Computed values

| Formula | System | Functional | Remark | Defect-induced Δ(E_band − EF) in cation plane 1 [eV] | Defect-induced Δ(E_band − EF) in cation plane 2 [eV] | Defect-induced Δ(E_band − EF) in cation plane 3 [eV] | Defect-induced Δ(E_band − EF) in cation plane 4 [eV] | Defect-induced Δ(E_band − EF) in cation plane 5 [eV] | Defect-induced Δ(E_band − EF) in cation plane 6 [eV] |
|---|---|---|---|---|---|---|---|---|---|
| (0001)-oriented wurtzite Al0.67Sc0.33N between short-circuited titanium-terminated TiN(111) electrodes | 8 cation planes thick, ordered alloy with zigzag chains of the rarer cation, rock-salt TiN strained to fit the film, abrupt single-domain model, polarized from bottom to top, with one added H atom in the layer of cation plane 7 from the bottom, one per 55 Å², neutral cell, planes counted from the interface that the polarization points away from | r2SCAN+rVV10 | not checked against measurements; the electrode is strained by up to 5.6% | -0.04 | -0.15 | -0.28 | -0.42 | -0.52 | -0.58 |
| shorted metal-ferroelectric-metal structure of Pca2_1 HfO2(001) with O-terminated IrO2(100) as top and bottom electrodes | 8 cation planes thick, rutile IrO2 strained to fit the film, abrupt single-domain model, polarization counted from cubic fluorite, polarized from bottom to top, with one O moved from the film's outermost layer into the electrode at the bottom interface, one per 79 Å², neutral cell, planes counted from the interface that the polarization points away from | r2SCAN+rVV10 | not checked against measurements; the electrode is strained by up to 5.1%; the film became distorted at an interface | -0.17 | -0.29 | -0.22 | -0.15 | -0.12 | -0.08 |
| shorted MIM capacitor with a wurtzite AlN(0001) dielectric and Al(111) electrodes | 8 cation planes thick, fcc Al strained to fit the film, abrupt single-domain model, polarized from bottom to top, with one N vacancy in the outermost layer at the bottom interface, one per 58 Å², neutral cell, planes counted from the interface that the polarization points away from | r2SCAN+rVV10 | not checked against measurements; an electrode reconstructed | -0.41 | -0.17 | -0.13 | -0.10 | -0.08 | -0.06 |
| shorted metal-ferroelectric-metal structure of Pca2_1 Hf0.5Zr0.5O2(001) with Ti-terminated TiN(111) as top and bottom electrodes | 8 cation planes thick, ordered alloy, rock-salt TiN strained to fit the film, abrupt single-domain model, polarization counted from cubic fluorite, polarized from bottom to top, with one added H atom in the bottom electrode, one per 79 Å², neutral cell, planes counted from the interface that the polarization points away from | r2SCAN+rVV10 | not checked against measurements; the film became distorted at an interface | 0.00 | -0.02 | -0.02 | -0.02 | -0.02 | -0.02 |